Calculated properties

At the DFT (r2SCAN) level, MnFe7N2 (I4/mmm) (remark: doubtful: the cell and its end members may not have kept one structure) shows a mixing enthalpy with respect to Pm-3m Mn4N and Pm-3m Fe4N of -13.75 meV atom⁻¹.